{"compound": "(101)-oriented α-cristobalite SiO₂ with a single-silanol surface concentration of 4.9 × 10¹⁴ cm⁻²", "system": "C atom (in C6H18SbSi2Sn; bonded to 3 H and Si; one of 6 alike) of the adsorbed product of the step O-SnCl* + Sb(SiMe3)3 → O-Sn(Sb(SiMe3)2)* + SiMe3Cl (earlier: SnCl2 binds at O-H and loses Cl as HCl), adsorbate coverage of 0.61 per nm²", "method": "r²SCAN on r²SCAN+rVV10 geometries", "remark": "the product may have lower forms", "ground-state q_Bader(C) [e]": -0.71, "range (max − min) of C 1s shifts over like atoms in the initial-state approximation [eV]": 0.31}
{"compound": "the reaction Ru(acac)2(CO)2* → Ru(acac)(CO)2* + acac* on Ru(0001) precovered with 5.7 CO per nm²", "system": "1.59 nm² cell, acac: acetylacetonate", "method": "rev-vdW-DF2", "remark": "this method missed its lab check on clean surfaces' barriers; a lower path may have been missed; DFT didn't follow the whole path", "activation energy (Ea) relative to the adsorbed reactant state [eV]": 1.04}
{"compound": "SiH₂Cl₂* → SiH₂Cl* + Cl* on Ni/Si-terminated NiSi(111) with 1.9 Me-amd per nm²", "system": "1.54 nm² cell, Me-amd: N,N'-dimethylacetamidinate", "method": "rev-vdW-DF2", "remark": "this method missed its lab check on clean surfaces' barriers; the layer rearranges into a higher form than its reference, and a lower one may exist; the search may have missed a lower arrangement of the layer; getting through the layer probably has a higher barrier; an earlier saddle may be higher; the top lies below the separated reactants or products", "reverse activation barrier from the separately adsorbed products [eV]": 0.98}
{"compound": "the reaction BH2OC(CF3)(CHC(CF3)(O))* → BHOC(CF3)(CHC(CF3)(O))* + H* on Ir(111)", "method": "r²SCAN+rVV10//rev-vdW-DF2", "remark": "the same calculation in rev-vdW-DF2 missed its lab check; the path may not begin at the reactant's pose; no saddle was found on the path", "highest energy on the proposed pathway, relative to the vapour-phase reactant [eV]": -3.03}
{"compound": "interstitial Mo in amorphous WO₃", "system": "EF at midgap", "method": "r²SCAN", "remark": "not checked against measurements; a learned potential made the glass", "energetically favored charge state [e]": 6}
{"compound": "CoSi₂(110), Co/Si-terminated: cyclo[C(CH₂CH₃)(SiI)CHCHCHCH]* → cyclo[C(CH₂CH₃)(Si)CHCHCHCH]* + I*", "method": "rev-vdW-DF2", "Si-I bond length in the transition state (breaking bond) [Å]": 3.38, "modulus of the imaginary harmonic frequency of the transition structure on a rigid slab [cm-1]": 28, "net atomic Bader charges summed over the adsorbate in the transition state [e]": -0.06, "zero-point energy correction to the forward activation energy [eV]": -0.01}
{"compound": "GaN", "system": "Nᵢ–Sc_{Ga} pair, spin-1/2 center with charge 0 and roughly C1 symmetry", "method": "DD-PBE0 on HSE06 geometries", "total net spin on gallium atoms [electrons]": 0.07, "total net spin on nitrogen atoms [electrons]": 0.93, "total net spin on scandium atoms [electrons]": 0.00}
{"compound": "amorphous InGaZnO₄ with 6.9 OH groups/nm²", "system": "O atom (in C8H20N2OTa; bonded to H and Ta, and to Ga of the surface) of the adsorbed product of the step O-Ta(NtBu)(NEt2)2* + H2O → O-Ta(NtBu)(NEt2)(OH)* + HNEt2 (earlier: Ta(NtBu)(NEt2)3 binds at O-H and loses NEt2 as HNEt2), adsorbate coverage of 0.86 per nm²", "method": "r²SCAN+rVV10", "remark": "one small patch, and a learned potential made the glass; the surface is metastable, as it has a lower form; the product may have lower forms", "internuclear distance of the oxygen-hydrogen bond [Å]": 0.96, "internuclear distance of the oxygen-tantalum bond [Å]": 2.16, "oxygen–gallium bond distance to the surface [Å]": 1.93, "height above the topmost non-hydrogen atom of the adsorbate-free surface [Å]": 0.3}